Simulation summary

- amorphous In-Ga-Zn oxide (In:Ga:Zn = 3:1:2), O atom (neighbours In at 2.06 Å (which has 4 O), In at 2.07 Å (5 O), In at 2.17 Å (5 O); 2.08 Å from the defect) at an O vacancy (charge +2; the missing O was bonded to 2 In and 1 Ga; nearest metals In at 2.3 Å, In at 2.4 Å, Ga at 2.6 Å, Zn at 3.4 Å and Ga at 3.5 Å): r²SCAN (remark: not checked against measurements; a learned potential made the glass; without the cell's charged background, about 0.2 eV higher per unit of positive charge; with the core hole its sign may differ) O 1s BE shift (initial state only) vs. mean O BE of the defect-free film 0.28 eV, O 1s binding energy shift without final-state effects, relative to the same atom in the absence of the defect 0.78 eV
- amorphous 1:3:2 indium-gallium-zinc oxide, O atom (bonded to 2 Ga and 1 Zn; 2.64 Å from the defect) at an O vacancy holding one H (charge -1; as H on metal; the missing O was bonded to 3 Ga; nearest metals Ga at 1.4 Å, In at 2.1 Å, Zn at 2.4 Å, Ga at 3.3 Å and Ga at 3.4 Å): r²SCAN (remark: not checked against measurements; a learned potential made the glass; metals trap two of the electrons, and in HSE06 such forms are almost never as stable as charge +1; without the cell's charged background, about 0.2 eV higher per unit of positive charge; with the core hole its sign may differ) O 1s BE shift (initial state only) vs. mean O BE of the defect-free film -0.25 eV, O 1s binding energy shift without final-state effects, relative to the same atom in the absence of the defect -0.44 eV
- amorphous-phase InGaZnO4, O atom (neighbours In at 2.07 Å (which has 5 O), Zn at 2.08 Å (4 O), In at 2.12 Å (5 O); 2.0 Å from the defect) at an O vacancy holding one H (charge -1; as H on metal; the missing O was bonded to 3 In and 1 Zn; nearest metals Zn at 1.5 Å, Zn at 1.7 Å, Zn at 1.8 Å, Zn at 2.4 Å and Zn at 3.2 Å): r²SCAN (remark: not checked against measurements; a learned potential made the glass; metals trap two of the electrons, and in HSE06 such forms are almost never as stable as charge +1; includes a lasting rearrangement of the glass; without the cell's charged background, about 0.2 eV higher per unit of positive charge; with the core hole its sign may differ) O 1s BE shift (initial state only) vs. mean O BE of the defect-free film -0.64 eV, O 1s binding energy shift without final-state effects, relative to the same atom in the absence of the defect -0.48 eV
- amorphous In-Ga-Zn oxide (In:Ga:Zn = 5:1:3), O atom (bonded to 3 In and 1 Zn; 3.83 Å from the defect) at interstitial H (charge +1; as a hydroxyl; nearest metals Zn at 2.4 Å, In at 2.7 Å, In at 2.9 Å, In at 2.9 Å and In at 2.9 Å): r²SCAN (remark: not checked against measurements; a learned potential made the glass; includes a lasting rearrangement of the glass; without the cell's charged background, about 0.2 eV higher per unit of positive charge; with the core hole its sign may differ) O 1s BE shift (initial state only) vs. mean O BE of the defect-free film 0.30 eV, O 1s binding energy shift without final-state effects, relative to the same atom in the absence of the defect -0.11 eV
- amorphous In-Zn oxide (In:Zn = 1:1), O atom (bonded to 2 In and 1 Zn; 3.60 Å from the defect) at an O vacancy (charge 0; the missing O was bonded to 3 In; nearest metals In at 1.8 Å, In at 1.9 Å, In at 2.7 Å, Zn at 3.0 Å and Zn at 3.3 Å): r²SCAN (remark: not checked against measurements; a learned potential made the glass; with the core hole its sign may differ) O 1s BE shift (initial state only) vs. mean O BE of the defect-free film -0.16 eV, O 1s binding energy shift without final-state effects, relative to the same atom in the absence of the defect -0.23 eV
- amorphous 1:1:2 indium-gallium-zinc oxide, O atom (bonded to 1 In, 1 Ga and 2 Zn; 3.24 Å from the defect) at interstitial H (charge +1; as a hydroxyl; nearest metals Zn at 2.5 Å, Zn at 2.6 Å, In at 2.7 Å, In at 2.8 Å and Ga at 2.9 Å): r²SCAN (remark: not checked against measurements; a learned potential made the glass; includes a lasting rearrangement of the glass; without the cell's charged background, about 0.2 eV higher per unit of positive charge; with the core hole its sign may differ) O 1s BE shift (initial state only) vs. mean O BE of the defect-free film 0.61 eV, O 1s binding energy shift without final-state effects, relative to the same atom in the absence of the defect 0.24 eV
- amorphous 3:1:1 indium-gallium-zinc oxide, O atom (neighbours Ga at 1.82 Å (which has 4 O), In at 2.07 Å (5 O), In at 2.09 Å (6 O)), defect-free, melt-quenched sample 4: r²SCAN (remark: not checked against measurements; a learned potential made the glass) O 1s BE shift (initial state only) vs. mean O BE of the defect-free film 0.04 eV
- amorphous 10:1:1 indium-gallium-zinc oxide, O atom (bonded to 4 In; 2.87 Å from the defect) at interstitial H (charge -1; as H on metal; nearest metals In at 1.8 Å, In at 2.1 Å, In at 2.9 Å, In at 2.9 Å and In at 3.2 Å): r²SCAN (remark: not checked against measurements; a learned potential made the glass; usually not the lowest form at this charge; without the cell's charged background, about 0.2 eV higher per unit of positive charge; with the core hole its sign may differ) O 1s BE shift (initial state only) vs. mean O BE of the defect-free film 0.24 eV, O 1s binding energy shift without final-state effects, relative to the same atom in the absence of the defect 0.29 eV